First-principles data

compound, space group, system, functional, remark, result
Y2Au2Sn, P42/mnm, -, "PBEsol, Reuss's bound at 300 K", -, Reuss bulk modulus at 300 K by PBEsol 84.1 GPa
KNbOBr4, C2, -, "r2SCAN+rVV10, at 0 K, by one route", -, spontaneous polarisation 18.7 μC/cm²
samarium pyrogermanate, P21/c, -, r2SCAN, 4f moments left out, net magnetic moment 0.00 μB/atom
Sc2OS, R-3m, -, r2SCAN, -, net magnetic moment 0.00 μB/atom
CaCu2Al2, I4/mmm, -, r2SCAN, -, computed band gap 0.00 eV
HfReBeB, Amm2, -, r2SCAN, -, phonon-limited resistivity at 300 K 28.3 μΩ cm
Cs2PtI6, I4/mmm, -, r2SCAN+rVV10, -, net magnetic moment 0.00 μB/atom
Cs2Tc3Ge3, P-6m2, -, "the learned potential PET-MAD, at its own relaxed structure and not DFT's", -, "volume in a learned potential, at its own relaxed structure 27.71 Å³ per atom; formation energy in a learned potential, at its own relaxed structures -0.169 eV per atom; energy above rivals in a learned potential, at its own relaxed structures 46 meV per atom"
HfW2N, P4/nmm, -, r2SCAN, -, net magnetic moment 0.00 μB/atom
YPt3H, Pm-3m, -, "HSE06, intrinsic part, bands filled at 300 K", -, spin Hall conductivity in HSE06 -86 ħ/e S/cm; spin Hall conductivity in HSE06 with the spin along its own flow 0 ħ/e S/cm
CuAuSn2, P-3m1, -, "phonons alone in r2SCAN, at 300 K", -, mean free path of electrons at 300 K in r2SCAN 13.2 nm
CaMn2As2, P-3m1, -, r2SCAN+rVV10, -, "hole mass in the heaviest direction 1.36 mₑ; holes' distance to the next band at their edge 0.00 eV; electrons' least distance to the next band, among the states near their edge 0.85 eV; holes' least distance to the next band, among the states near their edge 0.00 eV"
Li3SrPb2, P6/mmm, -, PBEsol, -, net magnetic moment 0.00 μB/atom
KAsS2, P21/c, no spin, r2SCAN+rVV10, -, formation energy -0.76 eV/atom
lead metaniobate, P-3, -, r2SCAN+rVV10, -, formation energy -2.62 eV/atom
lithium potassium sulfate, P63, -, r2SCAN, -, computed band gap 6.11 eV
potassium hexabromoselenate, Fm-3m, -, "an independent-particle absorption spectrum (r2SCAN, shifted to HSE06's gap)", "by direct transitions alone, 0.24 eV above the indirect gap", photon energy at which absorption reaches 1 per μm 2.70 eV
TlPd2S3, Pmm2, -, r2SCAN, -, net magnetic moment 0.00 μB/atom
CuSbCl4, I41/a, -, HSE06, -, computed least direct gap 2.58 eV
Re4OsAl4, I4/mmm, -, time-dependent r2SCAN, -, main peak of electron energy loss by TDDFT 24.8 eV
LiTlC4O4, I-4, -, r2SCAN, -, electronic permittivity by r2SCAN 3.38
Na6OSBr2, Fm-3m, -, r2SCAN, -, computed band gap 2.83 eV
Pb2HgO2F2, C2/m, -, "r2SCAN, of the electrons alone, at long wavelengths", -, refractive index 2.050; birefringence 0.171
Na4Mg5Se5Cl4, Pmn21, -, "r2SCAN, for one domain at 0 K", -, size of the longitudinal piezoelectric coefficient d along c 28.2 pC/N
RbZn2AsTe, I4mm, -, r2SCAN with spin-orbit coupling, -, valley splitting of the valence edge in r2SCAN 0.000 meV
CaSnI4, P21/m, -, r2SCAN+rVV10, -, density-of-states mass of the electrons 2.34 mₑ; electron mass in the lightest direction 0.30 mₑ; electron mass in the heaviest direction 12.58 mₑ; electrons' distance to the next band at their edge 0.53 eV; density-of-states mass of the holes 4.95 mₑ; hole mass in the lightest direction 2.45 mₑ
LiCu2Sn, P63/mmc, -, r2SCAN, -, net magnetic moment 0.00 μB/atom
NaAcPo2, R-3m, -, DD-RSH-CAM with spin-orbit coupling, -, computed band gap 1.56 eV
Ga2SbP, I-42d, -, HSE06, -, net magnetic moment 0.00 μB/atom
Zr2MoAu, P4/mmm, -, r2SCAN, -, formation energy -0.37 eV/atom
NaLiGa4, P6/mmm, -, r2SCAN, -, volume 19.1 Å³/atom
InAlF4, I4/mcm, -, r2SCAN, -, volume 13.7 Å³/atom